Computed values

At the r2SCAN+rVV10 level, the reaction Ge-Se + H2 → Ge-H + H-Se of one molecule with one Ge-Se bond in GeSe$_{2}$ in the amorphous state (pre-reaction complex at one 2.56 Å bond chosen for a low-energy transition state, attacked Ge bonded to 2 Se, leaving Se bonded to 2 Ge, Ge–Se–Ge angle 111°) (remark: a learned potential made the glass) shows a distance from the attacked Ge to the leaving Se of 2.56 Å, a distance from the attacked Ge to the molecule's attacking H of 3.21 Å, a distance from the molecule's attacking H to the transferred H of 0.75 Å and a distance from the leaving Se to the transferred H of 2.79 Å.
At the r2SCAN ΔSCF on r2SCAN+rVV10 geometries level, a C atom (in C8H24N4Ta; bonded to 3 H and N; one of 8 alike) of the adsorbed product of the step O-H* + Ta(NMe2)5 → O-Ta(NMe2)4* + HNMe2 on hydroxylated monoclinic HfO2(-111), with 2.3 terminal OH, 2.3 bridging OH and 2.3 H2O per nm² (coverage 0.76 per nm²) (remark: not checked against measurements; the product may have lower forms) shows a core-level C 1s binding-energy shift (relative to C bonded to 3 H and N in gaseous Ta(NMe2)5) of -0.64 eV, an initial-state part of the C 1s shift (relative to C bonded to 3 H and N in gaseous Ta(NMe2)5) of 0.34 eV and a final-state (screening) part of the C 1s shift (relative to C bonded to 3 H and N in gaseous Ta(NMe2)5) of -0.98 eV.